Computed values

Compound	Symmetry	Case	experimental value	Theory	Remark	Result
HfTaW2Si2	Fmm2	(110) face, 8.7-Å-thick slab	-	HSE06	-	D(E) averaged from about 0.2 eV below to about 0.2 eV above EF 0.546 states/eV per atom
La5AgZn4	P4/mmm	-	-	PET-OMat-S (machine-learned potential)	-	single-crystal elastic constant C44 29.85 GPa; ν (Hill average) 0.311; longitudinal sound speed in the polycrystalline material 3.258 km/s; transverse acoustic velocity vT in polycrystalline form 1.707 km/s; θD from elastic constants 189.8 K
dipotassium hexafluorozirconate	C2/c	point defect O_F (5-fold site), substituted fraction x = 1/24	-	r2SCAN	-	calculated HOMO-LUMO gap 2.312 eV
FeCoPt	I4mm	(110) face, 9.5-Å-thick slab	-	PBEsol	-	D(E) averaged from about 0.2 eV below to about 0.2 eV above EF 1.109 states/eV per atom; electron spin polarization in an energy window around EF -58.61 %; largest single-site spin moment (m_max) 3.001 Bohr magnetons
zinc monoxide	Pnma	(001) face, 5.2-Å-thick slab	ZnO (P63mc): electron affinity 4.2 eV (approximate)	LDA	-	conduction band minimum below the vacuum level 4.3 eV
HgMnF6	R-3	point defect F_i⁰, 32 atoms per supercell, pure elements as reference	-	TM	doubtful: it includes the strain energy of another functional's geometry	formation enthalpy 0.5 eV
BaHBrCl	Pm	-	-	PET-MAD-S 1.6 (machine-learned potential)	-	volume 27 Å3/atom
Cu2SiSSe2	Cmc2_1	(100) face, 5.7-Å-thick slab	-	GW (G₀W₀@r2SCAN)	-	calculated VBM–CBM gap 2.8 eV
β-Al2TiO5	Cmcm	-	-	GW (G₀W₀@r2SCAN)	-	calculated maximum gap around the Fermi energy 5.639 eV; calculated HOMO-LUMO gap 5.639 eV
InGeS3	P-31m	ultrathin sheet, layer number N = 1	-	HISS	-	conduction band minimum below the vacuum level 4.1 eV
Sr3Au9Ag2	C2/m	neutral Sr vacancy (16-fold site), 28-atom cell, from the pure elements	-	HSE06	doubtful: it includes the strain energy of another functional's geometry	formation enthalpy 3.4 eV
LiCu3TiTe4	P-43m	point defect V_Cu⁰, 36 atoms per supercell, pure elements as reference	-	LDA	doubtful: it includes the strain energy of another functional's geometry	formation enthalpy 0.6 eV
Sc4RuAg	P4/mmm	Os substituting for Ru, 1 in 4	-	r2SCAN+SOC	-	D(E) averaged from about 0.4 eV below to about 0.4 eV above EF 1.073 states/eV per atom
KInS	Cmcm	point defect As_S, substituted fraction x = 1/12	-	r2SCAN	doubtful	energy of substitution 2.0 eV
MgSc2B6	-	(10-10) film, about 14 Å thick ({11-20} on the underlying hexagonal axes)	-	PBEsol	-	D(E) averaged from about 0.2 eV below to about 0.2 eV above EF 0.237 states/eV per atom
CuSn2	Pnma	(001) face, 5.9-Å-thick slab	-	r2SCAN	-	surface energy γ 0.4 J/m²
Y6Pd4MgGa	I4/mmm	-	-	HISS	-	volume 23 Å3/atom
Ba3Ta2O7	I4/mmm	-	-	r2SCAN	-	lattice parameter along the a axis 4.079 angstrom; unit cell dimension c 21.69 angstrom
Au2In3Sn	P-4m2	point defect V_In⁰ (site 3 of 3), 24 atoms per supercell, pure elements as reference	-	SevenNet-0 (machine-learned potential)	-	formation enthalpy 0.6 eV
Ti5In2Sb	I4/mmm	neutral Ti vacancy (next to 4 Sb and 8 Ti), 32-atom cell, from the pure elements	-	PET-OMat-S (machine-learned potential)	-	formation enthalpy 1.4 eV
Sn3Pt2S8Se2	P3m1	point defect As_S (site 5 of 8), substituted fraction x = 1/24	-	r2SCAN+D3(BJ)	-	calculated HOMO-LUMO gap 0.000 eV
Y2Nb2C3	P-1	point defect V_C⁰ (next to 2 Nb), supercell of 35 atoms	-	r2SCAN+D3(BJ)-ATM	-	D(E) averaged from about 0.4 eV below to about 0.4 eV above EF 0.504 states/eV per atom
BaSr2Cu	R-3m	(11-20) surface, 4.3 Å film	-	PBEsol	-	vacuum work function 2.6 eV
KClF2	R-3m	-	-	LDA	doubtful: it includes the strain energy of another functional's geometry	formation enthalpy -1.9 eV atom⁻¹
Ca2CoMoO6	I4/m	-	-	PBEsol+DMFT	-	calculated VBM–CBM gap 1.4 eV
VFeP	Pnma	-	-	r2SCAN	-	D(E) averaged from about 0.4 eV below to about 0.4 eV above EF 0.638 states/eV per atom
YUO4	I4_1/amd	point defect Li_i⁰, 24 atoms per supercell, pure elements as reference	-	optPBE-vdW	doubtful: it includes the strain energy of another functional's geometry	formation enthalpy 0.2 eV
RbMgMnCl6	C2	(100) face, 6.5-Å-thick slab	-	HSEsol	-	conduction band minimum below the vacuum level 6.1 eV
hafnium(IV) silicate	I4_1/amd	-	HfSiO4 (amorphous): band gap 6.0 eV	LDA	-	calculated maximum gap around the Fermi energy 5.256 eV; calculated HOMO-LUMO gap 5.256 eV
TiV4Mo	Cmmm	-	-	PET-OMat-S (machine-learned potential)	-	isotropic shear modulus μ (Hill approximation) 28.09 GPa; Young's modulus E in the Hill approximation 79.68 GPa; Γ-point frequency of the computational cell's topmost phonon branch 268.0 cm⁻¹; enthalpy of mixing ΔH_mix from the Cmmm end members V5Mo and Ti5Mo 21.30 meV atom⁻¹; ν (Hill average) 0.418; longitudinal sound speed in the polycrystalline material 5.460 km/s
La6SbBi5	C2/m	-	-	PET-OMat-S (machine-learned potential)	-	bulk modulus 47 GPa
IrCu2Al9	P4/mmm	-	-	PBEsol	-	D(E) averaged from about 0.4 eV below to about 0.4 eV above EF 0.336 states/eV per atom